formula, symmetry, system, functional, elastic strain energy [meV atom⁻¹], average in-plane stress (tensile positive) [GPa]
RuCo, Pm, "+1.5% biaxial strain in the (001) plane, other dimensions held", SevenNet-l3i5 (machine-learned potential), 7.786, 6.178